Q: What does LDA give for a neutral Zn vacancy in orthorhombic Zn2CdTe3 (space group Cmc2_1) (36 atoms per supercell, pure elements as reference) (remark: doubtful: it includes the strain energy of another functional's geometry)?
A: The E_form is 2.40 eV.

Q: What does PBEsol+U give for SrUO4 (space group R-3m)?
A: The mean atomic volume is 13.6 A^3/atom.

Q: What does SCAN+rVV10 give for the (100) surface of Zr2IrPtSi2 (space group Pmn21) (5.8 Å film)?
A: The workfunction is 4.52 eV.

Task: estimate the r²SCAN+D3(BJ) result for monoclinic TaS4 (space group C2/c).
Answer: a 13.29 Å, length of lattice vector b 10.43 Å, c lattice constant 6.996 Å and ∠(a, c) of the conventional cell 113.5 °

Task: estimate the r2SCAN result for a P-for-O substitution (next to 1 Mg and 3 Nb) in trigonal Mg3Nb6O11 (space group P-3m1) (1/22 substitution) (remark: doubtful).
Answer: substitutional energy 5.64 eV

Q: What does vdW-DF3-opt2 give for monoclinic BaIr2Ga5 (space group C2/m)?
A: The electronic DOS in a window of about ±0.4 eV centered on the Fermi energy is 0.452 states/eV per atom.

Task: estimate the r2SCAN result for a neutral Ag vacancy in Au3Ag (space group Pmm2) (32-atom cell, Ag-rich).
Answer: E_form 0.65 eV

Q: What does HSE06 give for the (010) surface of MgRhSi2 (space group Cmcm) (13.4 Å film)?
A: The workfunction is 3.72 eV.

Task: estimate the optB88-vdW result for a (10-10)-oriented hexagonal Zr2In surface (space group P6_3/mmc) (slab thickness = 8.7 Å).
Answer: electronic DOS in a window of about ±0.2 eV centered on the Fermi energy 1.477 states/eV per atom

Task: estimate the r2SCAN result for a neutral Ti vacancy (site 1 of 2) in Ti4GaAlN2 (space group P-6m2) (32-atom cell, from the pure elements).
Answer: E_form 3.60 eV

Q: What does PBEsol give for a Zn-for-Ni substitution in tetragonal Ni2GaSi (space group P4/mmm) (1/16 substitution)?
A: The substitutional energy is 2.19 eV.

Q: What does r²SCAN+SOC give for a (110)-oriented cubic LaPt surface (space group Fm-3m) (slab thickness = 8.4 Å)?
A: The workfunction is 3.28 eV.

Task: estimate the HSE12s result for a (010)-oriented orthorhombic VPd6Cu5 surface (space group Cmmm) (slab thickness = 17.5 Å).
Answer: electronic DOS in a window of about ±0.2 eV centered on the Fermi energy 0.258 states/eV per atom

Q: What does LDA give for a 2D slab of trigonal Sb2Te3 (space group P-3m1) (2L)?
A: The conduction band minimum below the vacuum level is 4.60 eV.

Q: What does vdW-DF3-opt2 give for B substituting for Si (3-fold site) in GeSi2C3 (space group Cm) (1 in 12) (remark: doubtful: it includes the strain energy of another functional's geometry)?
A: The substitutional energy is 0.94 eV.

Q: What does vdW-DF3-opt1 give for rhombohedral ordered Cd0.25Zn0.75Se0.5Te0.5 (space group R3m) (remark: doubtful: it includes the strain energy of another functional's geometry)?
A: The enthalpy of formation is -0.49 eV per atom.

Q: What does HSE06 give for a neutral Se-on-Br antisite (site 1 of 2) in Tl2SeBr6 (space group I4/m) (36-atom cell) (remark: doubtful: the run may have ended in a false, metastable or unconverged electronic or spin state)?
A: The calculated widest band gap in the vicinity of the Fermi level is 1.849 eV, the calculated energy gap between occupied and unoccupied states is 0.000 eV and the max. atomic spin moment ms is 0.506 μB.

Task: estimate the MGGAC result for monoclinic BaCu2Ga5 (space group C2/m).
Answer: electronic DOS in a window of about ±0.4 eV centered on the Fermi energy 0.290 states/eV per atom

Q: What does r²SCAN0 give for triclinic ordered AlGaSe0.5Te2.5 (space group P1) (remark: doubtful)?
A: The calculated bandgap is 1.85 eV.

Task: estimate the MACE-MPA-0 (machine-learned potential) result for monoclinic SrPb3Cu2O6 (space group C2) (remark: doubtful: the cell and its end members may not have kept one structure).
Answer: ΔE_mix vs. Immm Sr2CuO3 and Immm Pb2CuO3 -4.787 meV per atom

Task: estimate the HSE06 result for a (001)-oriented tetragonal Hf4NbN5 surface (space group I4/m) (slab thickness = 9.0 Å).
Answer: electronic DOS in a window of about ±0.2 eV centered on the Fermi energy 0.292 states/eV per atom

Q: What does r²SCAN+rVV10 give for a (100)-oriented orthorhombic Ru2Ni3Al5 surface (space group Cmmm) (slab thickness = 8.1 Å) (remark: doubtful: it includes the strain energy of another functional's geometry)?
A: The surface energy γ is 2.44 J m-2.

Task: estimate the MACE-MPA-0 (machine-learned potential) result for a Rh-for-Ir substitution (site 1 of 2) in orthorhombic NbWIr3Co3 (space group Amm2) (1/12 substitution).
Answer: substitutional energy 0.18 eV

Q: What does MACE-MPA-0 (machine-learned potential) give for a neutral P-on-Ga antisite defect (site 4 of 6) in rhombohedral InGa6P3As4 (space group R3m) (42 atoms per supercell, pure elements as reference)?
A: The E_form is 1.92 eV.